r2SCAN gives Pd3Rb2S4 (Fmmm) an absolute value of the nuclear quadrupole coupling constant of sulfur of 2.92 MHz and a highest S NQR frequency of 1.50 MHz.

r2SCAN+rVV10 gives C18H10Br2N2O2S (C2/c) a n(C 2p) per atom summed over filled states of 2.7, a centre of gravity of the occupied C 2p states with respect to the top of the valence band of -4.87 eV, a n(H 1s) per atom summed over filled states of 0.7, a centre of gravity of the occupied H 1s states with respect to the top of the valence band of -5.83 eV, a n(O 2p) per atom summed over filled states of 4.8 and a centre of gravity of the occupied O 2p states with respect to the top of the valence band of -3.55 eV.

r2SCAN predicts that PrPt (Pnma) has an interband imaginary permittivity ε″ at 3 eV of 14 and an interband imaginary permittivity ε″ at 5 eV of 7.4.

r2SCAN+rVV10 gives ruthenium-99 Mössbauer spectra of Ru4H3BC12O12 (Cm) an average isomer shift relative to Ru metal of -0.06 mm/s.